First-principles data

Formula, Space group, System, Functional, Result
cesium rubidium selenide (CsRbSe), P4/mmm, 2/2 superlattice, PET-OMat-S (machine-learned potential), VRH shear modulus G 5.92 GPa; Hill Young's modulus EH 15.39 GPa; Poisson's ratio (Voigt–Reuss–Hill average) 0.300; longitudinal acoustic velocity (polycrystalline average) 2.459 km s⁻¹; S-wave velocity of the polycrystalline material 1.314 km s⁻¹; Debye temperature from elastic constants 120.2 K
Cd2Hg2Zn2Se3S3, Pc, 2/2 superlattice, PET-OMat-S (machine-learned potential), bulk modulus B0 50 GPa
lithium silver gallium oxide (LiAgGa2O4), P3m1, 1/1 superlattice, DFT (PBEsol), mass density 5.505 g/cm³; mean nearest-neighbor separation 1.886 Å; lattice parameter a 3.127 Å; lattice parameter c 11.34 Å; Ag–neighbour distance averaged over the 4 closest atoms 2.288 Å; Li–neighbour distance averaged over the 4 closest atoms 1.939 Å
titanium orthosilicate, Cmmm, -, DFT (PBEsol), mean atomic volume 9.1 A^3/atom
molybdenum tetraboride, Immm, -, WC, N(E) within ~0.4 eV of EF 0.101 states/eV per atom
ordered Mg0.5Cd0.5Se, I-42d, -, revPBE, hole effective mass (harmonic mean over directions) 0.387 m0
MnSSe, P2/m, -, DFT-LDA, total magnetic moment per atom 0.87 μB/atom
cadmium(II) chloride, -, "ultrathin sheet, bilayer, 0° twist, Cl over deeper-lying Cl", DFT-LDA, ionisation energy 8.13 eV